DFT results

1. zinc-blende InP in F-43m, Si on In's site, charge +1, no free-carrier scattering: r2SCAN + T-matrix and Boltzmann transport (remark: this method missed its lab check on dopants that give free carriers; the defect's scattering is probably a little low) lattice thermal conductivity at 300 K (1e17 defects/cm³) 64.1 W/(m K), lattice thermal conductivity at 300 K (1e18 defects/cm³) 62.9 W/(m K), lattice thermal conductivity at 300 K (1e19 defects/cm³) 54.6 W/(m K), lattice thermal conductivity at 300 K (1e20 defects/cm³) 30.4 W/(m K), lattice thermal conductivity at 300 K (1e21 defects/cm³) 12.3 W/(m K)
2. bare GaAs(110) surface, reaction MoO2Cl2 → MoO2Cl* + Cl* (dissociative adsorption), 1.35 nm² cell: HSE06-D3(BJ)//r2SCAN+rVV10 (remark: r2SCAN+rVV10 missed its lab check on barriers) activation barrier (from the adsorbed state) 0.23 eV, transition-state energy (relative to the separated reactants) -1.38 eV, reverse barrier 0.61 eV
3. third transition state in the aqueous cleavage of the Sn-O bond of Sn(OH)3-OSn(OH)3 (a cluster model of SnO2) by NH2OH (by its O), 3 further explicit waters, etchant at 1 mol/L, a path on which the metal first binds the new group; at this point: 2 H transfers: ωB97M-V/SMD//B3LYP-D4 Sn-O Wiberg bond order (bond to the leaving group) 0.22, intrinsic atomic orbital charge on the central Sn 1.93 e, intrinsic atomic orbital charge on the leaving O -0.75 e
4. β-SiC, hafnium at the carbon position: HSE06 hybrid DFT (remark: a charge may not be stable) emission width at 300 K (hole capture at charge +1) 0.41 eV
5. Al(CH₃)₂Cl₂ adsorbed on the Al/Co-terminated CoAl(110) surface: rev-vdW-DF2 (remark: a bond is so stretched that an adsorbate may be little more than its pieces; a pose with a barely broken bond is lower; some starts fell apart, so it may be short-lived) net Bader charge on the adsorbate -0.83 e, work function change on adsorption (one adsorbate per 0.91 nm²) -0.14 eV, highest harmonic wavenumber of the adsorbate 2990 cm-1
6. monoclinic As₂Se₃ in #12, chromium at the arsenic position, on the 4i site with 6 Se neighbours at a mean 2.68 Å: DD-RSH-CAM (remark: a charge may not be stable; this method missed its lab check) highest stable charge 0.00 e, lowest stable charge -1 e
7. gas-phase reaction SiH3(NMe2) → SiH2 + HNMe2: CCSD(T)//PBE0-D3(BJ) (remark: not checked against measurements) activation enthalpy at 298 K (one step) 276.1 kJ/mol
8. hexagonal AlN in #186, γ-line for a rigid shift of 1/3[1-100] on the (0001) plane, in the glide set, with 2×10²⁰ free holes per cm³: r2SCAN meta-GGA slip vector length 1.794 Å
9. Mo3Al in Pm-3n, H trapped at a vacancy of Mo, H next to 3 Mo and 1 Al, including the vacancy's formation, H taken from H2 gas, removed Mo referred to the pure element: r2SCAN meta-GGA (remark: not checked against measurements) solution energy (without zero-point energy) 2.98 eV, solution energy (with zero-point energy) 3.04 eV
10. amorphous InGaZnO₄, 12 O atoms (those within 4 Å of the defect) at interstitial H (charge -1; as H on metal; nearest metals Zn at 1.7 Å, In at 1.9 Å, Zn at 2.4 Å, In at 3.1 Å and Ga at 3.5 Å): r2SCAN meta-GGA (remark: not checked against measurements; a learned potential made the glass; usually not the lowest form at this charge; without the cell's charged background, about 0.2 eV higher per unit of positive charge) mean initial-state O 1s binding-energy shift (relative to the same atoms without the defect) -0.23 eV
11. unsupported (101) thin film of I41/amd anatase TiO₂ with a thickness of 4 metal-atom layers, at +2% biaxial strain, bare: HSE06 on r2SCAN+rVV10 geometries (remark: not checked against measurements) surface energy (mean of both faces, relative to the equally strained crystal) 0.6 J/m², magnitude of the difference between its faces' vacuum levels 0.00 eV
12. gas-phase ion-pair formation e⁻ + AcOMe → OAc⁻ + CH3⁺ + e⁻, parent molecule: methyl acetate: PBE0-D3(BJ)//ωB97X-D3(BJ) (remark: not checked against measurements) thermochemical threshold energy at 0 K 10.51 eV
13. amorphous SiO₂ with 4.1 OH/nm², bis(2,4-dimethylpentadienyl)ruthenium adsorbed on a full inhibitor layer of acetic acid (bound by AcOH + OH* → C2H3O2* + H2O; 3.4 per nm²), less one molecule per cell,, 1.45 nm² cell: transition-state theory on optB88-vdW//r2SCAN+rVV10 (remark: not checked against measurements; one patch of a glass that a learned potential made; the slab has a lower form; with estimated vibrations) Arrhenius activation energy of molecular desorption (250 °C) 0.95 eV, log10 of the rate constant of molecular desorption in s⁻¹ (150 °C) 7.6, log10 of the rate constant of molecular desorption in s⁻¹ (250 °C) 9.8, log10 of the rate constant of molecular desorption in s⁻¹ (350 °C) 11.2
14. the reaction cyclo[C(CH3)(SiI2)CHCHCHCH]* → cyclo[C(CH3)(SiI)CHCHCHCH]* + I* on Si-terminated PtSi(011) (axes b < a < c): harmonic transition-state theory on optB88-vdW//rev-vdW-DF2 (remark: the same calculation in rev-vdW-DF2 missed its lab check on barriers; the saddle has no imaginary mode on a rigid slab) log10 of the forward rate constant in s⁻¹ (200 °C) 7.1, log10 of the forward rate constant in s⁻¹ (300 °C) 8.1, log10 of the forward rate constant in s⁻¹ (400 °C) 8.8, log10 of the backward rate constant in s⁻¹ (300 °C, per site at unit coverages) 7.2
15. dissociation of adsorbed Rh(cyclo[CCHCHCHCH]) into Rh* and cyclo[CCHCHCHCH]* on Rh(111): rev-vdW-DF2 (remark: this method missed its lab check) activation barrier from the adsorbed reactant 0.92 eV
16. molecular O₂ at an interstitial site in a-In-Zn-O (In:Zn atomic ratio 2:1), at a site beside a void where it rests at charge 0 as a triplet O2 molecule, with O bonded to Zn at 2.20 Å, and O bonded to Zn at 2.22 Å: HISS (remark: a learned potential made the glass; not checked against measurements, and a related check on crystals missed; one site in one model; includes a lasting rearrangement of the glass) transition level below conduction band (0/-1) 1.39 eV, transition level below conduction band (-1/-2) 1.24 eV